When TaI5 adsorbed on Al-terminated Al3Ta(110) precovered with 3.6 CH3CH(CH2)CH3 per nm² (1.4 nm² cell) is calculated with optB88-vdW//rev-vdW-DF2 (remark: a rough estimate, and no saddle), the energy to press the molecule through the layer, relative to the gas is 1.50 eV. When MoCl4 adsorbed on Si-terminated Mo3Si(110) precovered with 5.9 I per nm² (1.35 nm² cell) is calculated with rev-vdW-DF2 (remark: a rough estimate, and no saddle), the energy to press the molecule through the layer, relative to the gas is 0.48 eV. We ran r2SCAN+rVV10//rev-vdW-DF2 on Ir(211) precovered with 7.7 CO/nm² and bearing adsorbed Ir(C$_{2}$H$_{4}$)$_{2}$(acac) (1.82 nm² cell, acac: acetylacetonate) (remark: a rough estimate, and no saddle; the path's top lies elsewhere) and found that its energy to press the molecule through the layer, relative to the gas is -0.26 eV. When CoCp(CO)2 adsorbed on Si-terminated CoSi2(111) precovered with 6.1 I per nm² (simulation cell of 1.49 nm² in the surface plane) is calculated with RPBE//rev-vdW-DF2 (remark: the search may have missed a lower arrangement of the layer; a rough estimate, and no saddle; the path's top lies elsewhere), the energy to press the molecule through the layer, relative to the gas is 2.87 eV. We ran RPBE//rev-vdW-DF2 on NH-precovered Ru(0001) (9.8 NH per nm²) with adsorbed H$_{2}$ (simulation cell of 1.02 nm² in the surface plane) (remark: a rough estimate, and no saddle) and found that its energy to press the molecule through the layer, relative to the gas is 0.67 eV. We ran RPBE//rev-vdW-DF2 on Al(CH$_{3}$)$_{2}$Cl on CH$_{3}$-covered, Al-terminated RuAl(100) (CH$_{3}$ coverage 6.5 nm⁻²) (simulation cell of 1.07 nm² in the surface plane) (remark: a rough estimate, and no saddle) and found that its energy to press the molecule through the layer, relative to the gas is 0.95 eV. We ran rev-vdW-DF2 on Rh(MeCp)(chd) adsorbed on Rh(211) precovered with 7.9 NH per nm² (1.78 nm² cell, chd: 1,3-cyclohexadiene) (remark: a rough estimate, and no saddle) and found that its energy to press the molecule through the layer, relative to the gas is 0.16 eV. When Si$_{3}$H$_{8}$ adsorbed on Cl-precovered (9.1 nm⁻²) Si-terminated NbSi$_{2}$(10-12) (simulation cell of 1.53 nm² in the surface plane) is calculated with RPBE//rev-vdW-DF2 (remark: the layer has a lower arrangement that the search missed; the search may have missed a lower arrangement of the layer; may include a further rebuilding of the surface; a rough estimate, and no saddle), the energy to press the molecule through the layer, relative to the gas is 2.31 eV. We ran optB88-vdW//rev-vdW-DF2 on H$_{2}$ adsorbed on Cl-precovered (11.4 nm⁻²) Al-terminated Al$_{3}$Ti(110) (simulation cell of 1.4 nm² in the surface plane) (remark: the layer has a lower arrangement that the search missed; may include a further rebuilding of the surface; a rough estimate, and no saddle) and found that its energy to press the molecule through the layer, relative to the gas is 1.27 eV. We ran RPBE//rev-vdW-DF2 on AlI$_{3}$ on the Al-terminated CuAl$_{2}$(001) slab (θ phase, initial Cl adatom density 8.2 per nm²) (simulation cell of 1.46 nm² in the surface plane) (remark: a rough estimate, and no saddle) and found that its energy to press the molecule through the layer, relative to the gas is 2.11 eV.